EAM (force field) gives the (100) surface of FeCoNi [I4mm] (6.1 Å film) a surface energy of 2.02 J/m2.

SevenNet-0 (machine-learned potential) gives gold(III) oxide (010) [Fdd2, no. 43] (film thickness 6.4 Å) a surface energy of 0.68 J/m2.

PET-OMat-S (machine-learned potential) gives GeSiO4 (100) [P-421m, no. 113] (film thickness 4.4 Å) a surface energy of 0.22 J/m2.

PET-OMat-S (machine-learned potential) gives nickel disilicide (110) [Fm-3m, no. 225] (film thickness 15.2 Å) a surface energy of 1.09 J/m2.

MACE-MPA-0 (machine-learned potential) gives ScAlN2 (100) [C2/m, no. 12] (film thickness 19.7 Å) a surface energy of 1.07 J/m2.

PBEsol gives dinickel germanide (11-20) [P63/mmc, no. 194] (film thickness 6.0 Å) a surface energy of 1.60 J/m2.

PBE gives InGaPAs (010) [Cm, no. 8] (film thickness 4.1 Å) a surface energy of 0.43 J/m2.

r2SCAN predicts that rocksalt rubidium bromide (110) [Fm-3m, no. 225] (film thickness 14.9 Å) has a surface energy of 0.23 J/m2.

MACE-MPA-0 (machine-learned potential) predicts that PtNiSi2 (100) [Pmn21, no. 31] (film thickness 5.2 Å) has a surface energy of 1.59 J/m2.

EAM (force field) gives Au4Ag (001) [Immm, no. 71] (film thickness 14.7 Å) a surface energy of 1.22 J/m2.

SevenNet-0 (machine-learned potential) predicts that full-Heusler Co2FeAl (110) (film thickness 4.0 Å) has a surface energy of 2.40 J/m2.

Experiment gives ZrO2 (tetragonal, P42/nmc) a mean surface energy of 0.9 J/m² (nanostructure, surface enthalpy, nanocrystalline samples, area from XRD crystallite size, oxide melt solution calorimetry). rigid-ion Morse (force field) gives t-zirconia (101) (film thickness 8.8 Å) (remark: doubtful) a surface energy of 1.58 J/m2.

LDA predicts that platinum digermanide (001) [Pnnm, no. 58] (film thickness 4.4 Å) (remark: doubtful: it includes the strain energy of another functional's geometry) has a surface energy of 1.36 J/m2.

Experimentally, the (111) surface of SrF2 (Fm-3m) has a surface energy of 0.356 J/m² (single crystal, (111) face, cleavage). PBE gives cubic strontium fluoride (111) (film thickness 10.2 Å) a surface energy of 0.34 J/m2.

PBE gives WMn2Sn (110) [Fm-3m, no. 225] (film thickness 4.3 Å) (remark: doubtful) a surface energy of 1.75 J/m2.

PBEsol predicts that TiGeSi (100) [Fdd2, no. 43] (film thickness 6.1 Å) has a surface energy of 2.07 J/m2.